the elementary step MoO₂I₂* → MoO₂I* + I* on O-covered Mo(110) with 10.7 preadsorbed O atoms per nm² (surface cell area 1.12 nm²) was studied in r2SCAN+rVV10//rev-vdW-DF2 (remark: the same calculation in rev-vdW-DF2 missed its lab check on clean surfaces' barriers; the layer rearranges into a higher form than its reference, and a lower one may exist; it may split as it lands; the layer has a lower arrangement that the search missed; the barrier may be far too high, as the path may not begin at the reactant's lowest pose; no saddle was found on the path), where its maximum energy along the proposed reaction path, relative to the adsorbed reactant equals 0.43 eV. An O atom (neighbours In at 2.10 Å (which has 4 O), In at 2.24 Å (6 O), In at 2.44 Å (6 O), In at 2.46 Å (6 O); 3.37 Å from the defect) at an O vacancy (charge +1; the missing O was bonded to 4 In; nearest metals In at 2.1 Å, In at 2.2 Å, In at 2.6 Å, In at 2.6 Å and In at 3.7 Å) in amorphous 3:1:1 indium-gallium-zinc oxide was studied in DFT-r2SCAN (remark: not checked against measurements; a learned potential made the glass; the structure isn't a minimum in HSE06; it may ionize in a larger cell; this form is never the stable one in HSE06), where its ¹⁷O isotropic hyperfine coupling constant equals -38.5 MHz, its smallest-magnitude principal value of the ¹⁷O hyperfine tensor equals -29.1 MHz, its intermediate-magnitude principal component of the oxygen-17 hyperfine interaction equals -29.2 MHz and its largest-magnitude principal component of the oxygen-17 hyperfine interaction equals -57.2 MHz. Within RPBE on rescaled rev-vdW-DF2 geometries, interstitial N in the subsurface of Al/Ir-terminated IrAl(110) (N: 2.0 at./nm², strongest-binding site 2.15–4.3 Å deep) (remark: the same calculation in rev-vdW-DF2 missed its lab check on pure metals; a whole plane shifted sideways, so it may depend on the slab's size) is found to have an incorporation energy of N with μ_N = E(NH₃) − 3/2 E(H₂) (gas-phase molecules, negative when exothermic) of 4.40 eV and an energy with respect to surface-adsorbed N of 2.88 eV. bis(N,N'-diisopropylacetamidinato)nickel adsorbed on α-cristobalite SiO2(101) with 4.9 single silanols per nm² (not dissociated, surface concentration 0.61E14 cm-2) was studied in rev-vdW-DF2//r2SCAN+rVV10 (remark: the same calculation in r2SCAN+rVV10 missed its lab check), where its E_ads (negative for stable adsorption) equals -1.82 eV. Within B3LYP-D4/C-PCM, the first intermediate in the cleavage of the Si–Ge bond of the SiGe cluster model SiH(GeH₃)(OH)-GeH₃ by HF₂⁻ in water (3 further explicit waters, etchant at 1 mol/L, associative path; at this point: adduct) is found to have a Si–Ge distance to the leaving group of 2.406 Å, an interatomic distance between Si and F in the new bond of 1.783 Å and an angle subtended at the central atom by the added group and the leaving group of 91 °. Within HSE06 at r2SCAN's lattice, Be substituting for Al in zinc-blende AlAs (charge -1, Td symmetry, local vibrational mode: the only one, 3-fold degenerate) is found to have a harmonic wavenumber for a supercell of 64 lattice sites with single-k-point sampling of 471 cm^-1. Pd₄Ca₄Si₃ (C2/c) (crystal structure from r²SCAN, cell edges b, c, a in order of increasing length) was studied in r2SCAN + Boltzmann transport with a constant relaxation time (remark: this method missed its lab check on Hall coefficients for a constant mean free path), where its ordinary RH at 295 K (low-field limit, directional average, negative if electron-like) equals 3.55 ×10⁻¹⁰ m³/C. the Ni adatom defect in free-standing monolayer h-BN was studied in r2SCAN+rVV10+SOC (remark: the conduction band edge is a weakly bound state; such values missed their lab check), where its (+/0) defect level below the bottom of the conduction band equals 4.26 eV and its (0/-) defect level below the bottom of the conduction band equals 1.10 eV. Within HISS, P substituting for O in corundum (Al₂O₃) (net spin moment: 1 μB for charge +4, 0 μB for charge +3) (remark: it has rearranged away from the named sites; an unsure charge correction; this method missed its lab check) is found to have a (4+/3+) defect level above the top of the valence band of 3.65 eV and a (4+/3+) defect level below the bottom of the conduction band of 5.80 eV. a two-atom system of uncharged Ag and Sb in free space (lowest electronic state found, head-on collision, vs. center-of-mass energy) was studied in scalar-relativistic ωB97M-V (remark: not checked against measurements), where its distance of closest approach at 1 eV equals 2.042 Å, its distance of closest approach at 3 eV equals 1.929 Å, its distance of closest approach at 10 eV equals 1.729 Å, its distance of closest approach at 30 eV equals 1.499 Å, its distance of closest approach at 100 eV equals 1.231 Å and its distance of closest approach at 300 eV equals 0.978 Å. Within r2SCAN + T-matrix and Boltzmann transport, Mn substituting for Si in 4H-SiC (4H, Si(k) site, charge state -2, 5 unpaired electrons, free-carrier scattering neglected, defect concentration 1 × 10²⁰ cm⁻³) (remark: this method missed its lab check on dopants that give free carriers; leaves out scattering by the defect's spin or reorientation) is found to have a mean rate of pure mass-difference scattering of phonons by defects at 2 THz of 0.070 ns⁻¹, a mean rate of pure mass-difference scattering of phonons by defects at 3 THz of 0.41 ns⁻¹, a mean rate of pure mass-difference scattering of phonons by defects at 4 THz of 1.6 ns⁻¹, a mean rate of pure mass-difference scattering of phonons by defects at 6 THz of 18 ns⁻¹, a mean rate of pure mass-difference scattering of phonons by defects at 8 THz of 100 ns⁻¹ and a mean rate of pure mass-difference scattering of phonons by defects at 12 THz of 42 ns⁻¹. the Σ59 (553)[1-10] symmetric tilt grain boundary in rock-salt HfN was studied in DFT-r2SCAN (remark: not checked against measurements; a lower structure may exist; may depend on the cell's size), where its ideal work of separation referenced to relaxed pristine surfaces equals 3.15 J m-2. An O atom (bonded to 3 In and 1 Zn; 2.80 Å from the defect) at interstitial H (charge -1; as H on metal; nearest metals In at 1.7 Å, In at 1.9 Å, In at 2.7 Å, In at 2.8 Å and In at 3.4 Å) in amorphous In-Zn oxide (In:Zn = 1:1) was studied in DFT-r2SCAN (remark: not checked against measurements; a learned potential made the glass; usually not the lowest form at this charge; without the cell's charged background, about 0.2 eV higher per unit of positive charge; with the core hole its sign may differ), where its initial-state O 1s core-level binding energy shift relative to the O average in the defect-free film equals 0.46 eV and its initial-state O 1s core-level shift (CLS) from the same atom's binding energy in the pristine structure equals 0.17 eV. Within harmonic transition-state theory on optB88-vdW//rev-vdW-DF2, the reaction HCl* + O* → OH* + Cl* on Rh(111) (remark: the same calculation in rev-vdW-DF2 missed its lab check on barriers; no saddle, as the path falls straight to the products) is found to have a log10(kf/s⁻¹) at 200 °C, per site at unit coverages of 11.7, a log10(kf/s⁻¹) at 300 °C, per site at unit coverages of 11.6, a log10(kf/s⁻¹) at 400 °C, per site at unit coverages of 11.5 and a log10 of the site-normalized backward rate constant in s⁻¹ at unit coverages, 300 °C of 3.5. Mo at an Nb site in a-NbN (site-averaged) was studied in DFT-r2SCAN (remark: not checked against measurements; a learned potential made the glass), where its energy of substitution with Mo and Nb chemical potentials taken from the bulk elements equals 1.36 eV. Within rev-vdW-DF2, CHCHCHCH adsorbed on the N/Ti-terminated TiN(100) surface is found to have a net adsorbate charge (Bader partitioning of the electron density) of -1.02 e, a work function change upon adsorption at one adsorbate per 1.07 nm² of 0.71 eV and a maximum harmonic vibrational wavenumber of the adsorbate of 2973 cm^-1.